HSE gives CuCo$_6$Ti$_5$ in Immm (uniaxial [001] strain of +1.5%) a volume per atom of 12.4 Å3/atom.
TASK predicts that C2H8N2 in P21/c (at 1 GPa) (remark: doubtful) has a harmonic mean of the directional hole effective masses of 1.242 mₑ.
GGA-PBEsol predicts that MgAg$_7$ in Fmmm has a volume per atom of 16.8 Å3/atom.
r²SCAN predicts that Pt$_{12}$WMg$_3$ in P4/mmm has a volume per atom of 15.2 Å3/atom.
SCAN+rVV10 gives Cs2GeClBr3 in Immm (-2% biaxial strain in the (001) plane) a volume per atom of 35.3 Å3/atom.
HSE gives CoBaSeSO$_8$ in Cm (ferromagnetic alignment) a largest atomic spin magnetic moment of 2.736 μ_B.
r²SCAN+D4 gives AgAu3Al4O8 in R-3m (remark: doubtful) an ε$_∞$ (isotropic average) of 6.927 and a static refractive index n(0) averaged over directions of 2.632.
r²SCAN predicts that antiperovskite InSc$_3$N in Pm$\bar{3}$m (uniaxial [001] strain of +1.5%, laterally clamped) has an avg. NN distance r$_{NN}$ of 2.423 angstrom, a shortest Sc–neighbor distance in the first coordination shell of 2.232 angstrom and a distance from scandium to the furthest atom in its first coordination sphere of 2.265 angstrom.
WC gives MgAu$_2$SiS$_3$Se in Cm a calculated band gap of 1.11 eV.
PET-OMAD-S (machine-learned potential) predicts that ordered Zr$_{1.5}$Ti$_{1.5}$TaN in Fmmm has a ΔE$_f$ of -0.78 eV atom⁻¹.
r²SCAN-L predicts that VMg$_4$O$_5$ in I4/m (collinear up-up-down state) has a calculated band gap of 1.51 eV.
GGA-PBEsol gives Ba3CaHf2O8 in P-3m1 a volume per atom of 17.7 Å3/atom.